Simulation summary

With DFT-r2SCAN, we obtain for Zn₃AuIrNiZr₃ (P6̄) an interband ε2 (0.5 eV) of 119, an interband ε2 (0.75 eV) of 38, an interband ε2 (1 eV) of 22, an interband ε2 (1.25 eV) of 21, an interband ε2 (1.5 eV) of 22 and an interband ε2 (2 eV) of 26.
With DFT-r2SCAN, we obtain for RhCoY₂ (P4/mmm) an interband ε2 (3 eV) of 12 and an interband ε2 (5 eV) of 8.4.
Calculations on AuRhTi (Cmcm) with DFT-r2SCAN yield an interband ε2 (3 eV) of 20 and an interband ε2 (5 eV) of 8.6.
Calculations on AuTi₄Si₄ (C2/m) with DFT-r2SCAN yield an interband ε2 (3 eV) of 13 and an interband ε2 (5 eV) of 12.